unsupported 6-cation-layer Hf₀.₅Zr₀.₅O₂ (110) slab cleaved from the tetragonal P42/nmc phase, Miller indices referred to a 3.6 × 3.6 × 5.2 Å cell, alternating Hf and Zr planes, 1 HF adsorbed per 26 Å² cell on each surface / r2SCAN+rVV10 (remark: not checked against measurements; it may have no barrier to the lower form; sensitive to the arrangement of H; only metastable) / abs. face-to-face vacuum-level offset 0.01 eV / ionisation energy minus that of the adsorbate-free film (taken from the bulk valence band edge, mean of both sides) -0.04 eV
substrate-free ZrO₂ film 5 cation layers thick, cut parallel to the (111) plane of the monoclinic P21/c crystal, H₂O coverage of 2 per 49 Å² on each side / PBEsol on r2SCAN+rVV10 geometries (remark: not checked against measurements; sensitive to the arrangement of H) / abs. face-to-face vacuum-level offset 0.00 eV
substrate-free HfO₂ film 6 cation layers thick, cut parallel to the (100) plane of the antipolar Pbca crystal, orientation given for a 10.0 × 5.2 × 5.0 Å bulk cell, each surface with 2 NH in place of 2 O per 26 Å² / PBEsol on r2SCAN+rVV10 geometries (remark: not checked against measurements; sensitive to the arrangement of H) / abs. face-to-face vacuum-level offset 0.00 eV
a free-standing (01-12) film of 8 cation layers cut from α (corundum, R-3c) Ga2O3, indexed on a 5.0 × 5.0 × 13.4 Å cell, with 1 H2O taken up on each face per 27 Å² cell / r2SCAN+rVV10 (remark: not checked against measurements; sensitive to the arrangement of H) / abs. face-to-face vacuum-level offset 0.00 eV / ionisation energy minus that of the adsorbate-free film (taken from the bulk valence band edge, mean of both sides) -0.23 eV
isolated TiO₂(101) slab of 4 cation layers cleaved from bulk anatase (I41/amd), 2×1 surface unit cell, area 39 Å², H₂O adsorbed on both sides, 4 on each / LDA on r2SCAN+rVV10 geometries (remark: not checked against measurements; some molecules are loosely bound and turn easily; sensitive to the arrangement of H) / abs. face-to-face vacuum-level offset 0.00 eV